{"compound": "Zr3Ti3GeSi2", "space_group": "P-62m", "method": "r²SCAN", "magnitude of C_Q(Ti) [MHz]": 11.6, "highest Ti NQR frequency [MHz]": 2.34, "principal EFG component V_zz at the Ge site [×10²¹ V/m²]": -3.09, "EFG asymmetry (Ge)": 0.00, "magnitude of C_Q(Ge) [MHz]": 14.6, "highest Ge NQR frequency [MHz]": 2.44}
{"compound": "C8H8N2Br2", "space_group": "C2/m", "method": "r²SCAN+rVV10", "magnitude of C_Q(Br) [MHz]": 587, "highest Br NQR frequency [MHz]": 294}
{"compound": "Ni4ZnIn", "space_group": "C2/m", "method": "r²SCAN", "magnitude of C_Q(In) [MHz]": 99.3, "highest In NQR frequency [MHz]": 15.2}
{"compound": "ScPd3Ga2", "space_group": "P6_3/mmc", "method": "r²SCAN", "magnitude of C_Q(Ga) [MHz]": 27.5, "highest Ga NQR frequency [MHz]": 13.8}